Calculated properties

Compound	Space group	Case	Functional	Holes' deformation potential [eV]
BiSb3Te6	R3m	-	strained cells' levels (r²SCAN, without spin-orbit coupling)	5.6
rhombohedral Ag3 La1 S3	R$\bar{3}$, #148	-	strained cells' levels (r²SCAN, without spin-orbit coupling)	1.7
tetragonal K1 Li1 Te1	P4/nmm, #129	-	strained cells' levels (r²SCAN, without spin-orbit coupling)	1.8
orthorhombic Se2 Te1 Y2	Immm, #71	-	strained cells' levels (r²SCAN, without spin-orbit coupling)	1.9
monoclinic S2 Se1 Zn3	Cc, #9	-	strained cells' levels (r²SCAN, without spin-orbit coupling)	1.9
monoclinic ordered ZnTe$_{0.5}$S$_{0.5}$	Cm, #8	-	strained cells' levels (r²SCAN, without spin-orbit coupling)	3.1
trigonal Ga2 Mg2 S3 Te2	P$\bar{3}$m1, #164	-	strained cells' levels (r²SCAN, without spin-orbit coupling)	2.7
tetragonal Be1 Cu2 Si1 Te4	I$\bar{4}$, #82	temperature: 300, bands: hse06, carriers: holes, doping: 19	strained cells' levels (r²SCAN, without spin-orbit coupling)	1.8
Na2GeSe3	P21/c	-	strained cells' levels (r²SCAN, without spin-orbit coupling)	0.5
double perovskite Ba$_2$InTaO$_6$	-	-	strained cells' levels (r²SCAN, without spin-orbit coupling)	2.6
zinc-blende BePo	-	-	strained cells' levels (r²SCAN, without spin-orbit coupling)	1.7
K2CuNbS4	Fddd	-	strained cells' levels (r²SCAN, without spin-orbit coupling)	1.1
rhombohedral ordered SrSe$_{0.5}$S$_{0.5}$	R$\bar{3}$m, #166	-	strained cells' levels (r²SCAN, without spin-orbit coupling)	2.4